PBEsol run on Mg3SSeTe (space group P3m1) finished: static relative permittivity = 7.6
PBE run on BiF₃ (space group Pnma, #62), ε_biax = -4.5% in the (001) plane finished: theoretical lowest direct band-gap energy E_dir = 4.547 eV
PBE run on HfZrGe2O8 (space group Pm) finished: heat of formation = -2.46 eV atom⁻¹
PBEsol run on Ge₂SSe, two-dimensional (2D) nanosheet, in-plane strain: +1%, biaxial finished: total energy per atom referenced to zero strain = 1.254 meV per atom, mean normal membrane stress (tension positive) = 0.657 N/m
PBE run on Cs₄GaNbCl₁₂ (space group R3̄m, #166) (remark: doubtful: it includes the strain energy of another functional's geometry) finished: heat of formation = -1.64 eV atom⁻¹
PBEsol run on SiGe₅N₈ (space group Pm, #6), ε_[010] = -0.5%, uniaxial finished: average electron effective mass = 0.29 m₀
PBEsol run on BaMnO₃ (space group P6₃mc, #186), ε_biax = +0.75% in the (0001) plane finished: maximum spin magnetic moment on a single atom = 2.693 μB, total energy per atom referenced to zero strain = 0.641 meV per atom, average in-plane stress (σxx + σyy)/2 (tensile > 0) = 1.446 GPa [measured: unstrained BaMnO3 (hexagonal, P63/mmc): ordered moment 3 μB (for Mn, 1.8 K)]
r²SCAN run on InGa₂AlO₆ (space group R3, #146) finished: average electron effective mass = 0.27 m₀
PBEsol run on IrCo₅ (space group Cmmm, #65), ε_[100] = -2%, uniaxial finished: cell length a = 3.476 Å, unit cell dimension b = 10.60 Å, unit-cell parameter c = 3.579 Å, ρ = 12.27 g/cm^3, mean nearest-neighbour (NN) spacing = 2.441 Å, shortest Co–neighbor distance in the first coordination shell = 2.409 Å
PBE0@PBE run on CdHg₂Zn₅Se₈ (space group Pm, #6) finished: theoretical band gap = 2.08 eV
PBE run on Hg₂SSe (space group P4̄m2, #115), same cell size and shape as Cd₂SSe (remark: doubtful: the k-mesh, or the interpolation on it, may be too coarse) finished: elastic modulus C44 = 16.94 GPa, Hill-averaged Poisson ratio = 0.401, longitudinal wave velocity of the polycrystalline aggregate = 3.029 km/s, polycrystalline shear wave velocity = 1.229 km/s, θD^el = 136.6 K
HSE06 run on Y₂Hf₂O₇ (space group Fd3̄m, #227), same cell size and shape as Y₂Ru₂O₇ finished: theoretical lowest direct band-gap energy E_dir = 4.315 eV